Simulation summary

Hf4GaAlC2 (space group P-6m2); SevenNet-0 (machine-learned potential); lowest optical phonon at the zone centre (negative if imaginary): 36.80 cm⁻¹
Ca4GaSb (space group R-3m); PET-MAD-S 1.6 (machine-learned potential); lowest optical phonon at the zone centre (negative if imaginary): 73.49 cm⁻¹
BaCaO6Zr2 (space group Fm-3m); SevenNet-0 (machine-learned potential); lowest optical phonon at the zone centre (negative if imaginary): -175.9 cm⁻¹
Co2Nb (space group Fd-3m), on the lattice of MoCo2; GGA-PBEsol; lowest optical phonon at the zone centre (negative if imaginary): -80.25 cm⁻¹
Cd2MgO4Zn (space group P3m1); SevenNet-0 (machine-learned potential); lowest optical phonon at the zone centre (negative if imaginary): 39.45 cm⁻¹
AgAl2Pd (space group Fm-3m); PET-OMAD-S (machine-learned potential); lowest optical phonon at the zone centre (negative if imaginary): 91.77 cm⁻¹
Co2IrSi6 (space group I4/mmm); GGA-PBE; lowest optical phonon at the zone centre (negative if imaginary): 99.75 cm⁻¹
CaH2O2, sheet, +0.75% biaxial strain in its plane; GGA-PBE; lowest optical phonon at the zone centre (negative if imaginary): 230.8 cm⁻¹
HfPtS4 (space group P2/m), -1.5% uniaxial strain along [001]; MACE-MPA-0+D3(BJ) (machine-learned potential); lowest optical phonon at the zone centre (negative if imaginary): 26.73 cm⁻¹
PtRh (space group R-3m), -1.6% biaxial strain in the (0001) plane; GGA-PBEsol; lowest optical phonon at the zone centre (negative if imaginary): 122.6 cm⁻¹
Cd3S2Te (space group P3m1); GGA-PBE; lowest optical phonon at the zone centre (negative if imaginary): 29.31 cm⁻¹
Cu2GaO4Sc (space group P-3m1), +3% biaxial strain in the (0001) plane; r²SCAN; lowest optical phonon at the zone centre (negative if imaginary): 50.67 cm⁻¹
CdMg2S6Zn3 (space group P3m1); MACE-MPA-0 (machine-learned potential); lowest optical phonon at the zone centre (negative if imaginary): 32.16 cm⁻¹
MgZn (space group P-6m2), +0.75% biaxial strain in the (0001) plane; r²SCAN; lowest optical phonon at the zone centre (negative if imaginary): 140.3 cm⁻¹
Ag2AsLiO4 (space group I-42m); SevenNet-l3i5 (machine-learned potential); lowest optical phonon at the zone centre (negative if imaginary): 56.48 cm⁻¹
ZnSnCl6 (space group R-3); MACE-MPA-0 (machine-learned potential); lowest optical phonon at the zone centre (negative if imaginary): 50.74 cm⁻¹
BiCaMg2P (space group P3m1), +3.6% biaxial strain in the (11-20) plane, other dimensions held; MACE-MPA-0+D3(BJ) (machine-learned potential); lowest optical phonon at the zone centre (negative if imaginary): 93.10 cm⁻¹
GeO8Si3 (space group C2/m), -2.4% biaxial strain in the (001) plane, other dimensions held; SevenNet-0 (machine-learned potential); lowest optical phonon at the zone centre (negative if imaginary): 208.8 cm⁻¹
PdPtS2 (space group R3m); rev-vdW-DF2; lowest optical phonon at the zone centre (negative if imaginary): 123.5 cm⁻¹
TaHf2C3 (space group Immm); PET-OMat-S (machine-learned potential); lowest optical phonon at the zone centre (negative if imaginary): 131.6 cm⁻¹
BrIO6Rb2 (space group Cm); GGA-PBEsol; lowest optical phonon at the zone centre (negative if imaginary): 59.37 cm⁻¹; mean electronic relative permittivity: 3.491; long-wavelength refractive index (mean over directions): 1.868
CdI2-type magnesium iodide (space group P-3m1); PBE+D3(BJ); lowest optical phonon at the zone centre (negative if imaginary): 66.56 cm⁻¹; mean electronic relative permittivity: 4.385
hcp iridium, at 10 GPa; r²SCAN; lowest optical phonon at the zone centre (negative if imaginary): 129.7 cm⁻¹
BiK2S4Sb (space group C2/m); GGA-PBEsol; lowest optical phonon at the zone centre (negative if imaginary): 32.16 cm⁻¹